Simulation summary

Formula	Space group	System	Theory	Remark	Result
CrMg2S8Y3	R-3m	arsenic dopant on a sulfur site (next to 1 Mg and 3 Y), on 1 of 16 sublattice sites	r2SCAN+rVV10	-	largest spin moment on one atom 2.961 μB
Ca2O3Sc	Immm	-	MS0	doubtful: it includes the strain energy of another functional's geometry	formation energy -3.02 eV per atom
WTiSiGe3	C2	(100) surface, 4.2 Å film	DFT-HSE06	-	work function 4.67 eV
potassium hexafluoroarsenate(V)	C2/m	(010) slab, thickness t = 3.8 Å	DFT-PBEsol	-	electron affinity 3.41 eV
Sb3Sc2Y3	P63/mcm	lutetium dopant on an yttrium site, on 1 of 12 sublattice sites	SevenNet-l3i5 (machine-learned potential)	-	substitution energy 0.23 eV
HgSeTe2Zn2	Pm	-	r2SCANh	-	calculated widest gap near the Fermi level 1.016 eV; calculated gap between filled and empty levels 1.016 eV
Bi2CaO4(010) slab	C2/m	thickness t = 8.8 Å	DFT-HSE06	-	calculated smallest direct gap 3.247 eV
Co5Ga4Mn	P4/mmm	-	DFT-HSE06	-	magnetic moment 0.84 μB per atom